compound & space group & system & method & remark & result \\
\hline
orthorhombic titanium silicide (TiSi$_{2}$) & Fddd, #70 & Fe impurity, rich limits set by the pure elements or spontaneous vacancies, ignoring other compounds & DFT (r2SCAN) & not checked against measurements & equilibrium activation energy for diffusion by the interstitial mechanism, relative to its most stable site (Ti-rich limit) 2.30 eV; equilibrium activation energy for diffusion by the interstitial mechanism, relative to its most stable site (Si-rich limit) 2.55 eV \\
CoSi2 & Fm-3m & dissolved Ti, rich limits set by the pure elements or spontaneous vacancies, ignoring other compounds & DFT (r2SCAN) & not checked against measurements & equilibrium activation energy for diffusion by the interstitial mechanism, relative to its most stable site (Co-rich limit) 3.24 eV; equilibrium activation energy for diffusion by the interstitial mechanism, relative to its most stable site (Si-rich limit) 3.24 eV \\
tetragonal tungsten silicide (WSi$_{2}$) & I4/mmm, #139 & In impurity, rich limits set by the pure elements or spontaneous vacancies, ignoring other compounds & PBEsol on r2SCAN geometries & not checked against measurements; may not be converged with the cell's size; a lower, disordered structure isn't counted; this route is in doubt & equilibrium activation energy for diffusion by the interstitial mechanism, relative to its most stable site (W-rich limit) 8.43 eV; equilibrium activation energy for diffusion by the interstitial mechanism, relative to its most stable site (Si-rich limit) 7.76 eV \\
TiB2 & P6/mmm & dissolved Si, rich limits set by the pure elements or spontaneous vacancies, ignoring other compounds & PBEsol on r2SCAN geometries & not checked against measurements; may not be converged with the cell's size; this route is in doubt & equilibrium activation energy for diffusion by the interstitial mechanism, relative to its most stable site (Ti-rich limit) 9.97 eV; equilibrium activation energy for diffusion by the interstitial mechanism, relative to its most stable site (B-rich limit) 8.81 eV \\
trigonal tantalum carbide (Ta$_{2}$C) & P$\bar{3}$m1, #164 & Co impurity, rich limits set by the pure elements or spontaneous vacancies, ignoring other compounds & RPBE on r2SCAN geometries & not checked against measurements & equilibrium activation energy for diffusion by the interstitial mechanism, relative to its most stable site (Ta-rich limit) 3.78 eV; equilibrium activation energy for diffusion by the interstitial mechanism, relative to its most stable site (C-rich limit) 4.77 eV \\
cubic Ta & Im$\bar{3}$m, #229 & Ni impurity & RPBE on r2SCAN geometries & the same calculation in r2SCAN missed its lab check & activation energy for interstitial diffusion at equilibrium, referenced to the most stable site 2.50 eV \\
tetragonal tantalum nitride (Ta$_{4}$N$_{3}$) & I4/mmm, #139 & W impurity, an ordered alloy, rich limits set by the pure elements or spontaneous vacancies, ignoring other compounds & optB86b-vdW on r2SCAN geometries & not checked against measurements & equilibrium activation energy for diffusion by the interstitial mechanism, relative to its most stable site (Ta-rich limit) 10.21 eV; equilibrium activation energy for diffusion by the interstitial mechanism, relative to its most stable site (N-rich limit) 11.00 eV \\
WC & P-6m2 & dissolved Na, rich limits set by the pure elements or spontaneous vacancies, ignoring other compounds & DFT (r2SCAN) & not checked against measurements & equilibrium activation energy for diffusion by the interstitial mechanism, relative to its most stable site (W-rich limit) 6.85 eV; equilibrium activation energy for diffusion by the interstitial mechanism, relative to its most stable site (C-rich limit) 7.32 eV \\